Crystal; System; Method; Remark; Bader charge of that N [e]
a-InGaZnO (In:Ga:Zn = 1:2:1) with one O atom replaced by N; charge 0, with N bonded to Ga at 1.90 Å, Zn at 1.92 Å, In at 2.15 Å; r2SCAN; a learned potential made the glass; -1.12
single N-for-O substitution in a low-density model of amorphous InGaZnO4 at 4.75 g/cm³; charge 0, with N bonded to Ga at 1.88 Å, Zn at 1.94 Å, Zn at 1.98 Å, Zn at 2.00 Å; r2SCAN; a learned potential made the glass; -1.31